Calculations on O at the Σ17 (530)[001] symmetric tilt grain boundary in bcc W (interstitial, 3.42 solute atoms per nm²) with LAK + Landauer transport (remark: the same calculation in r2SCAN missed its lab check on pure metals' clean boundaries; the solute changed the boundary's structure; the functionals differ widely on the added resistance; may not be converged) yield a solute-induced increase in specific grain boundary resistance of -0.25 fΩ m², a RA product of 1.52 fΩ m², an average electron reflection coefficient of 52.8 % and a G/A (Landauer) of 0.3462 ×10¹⁵ S/m².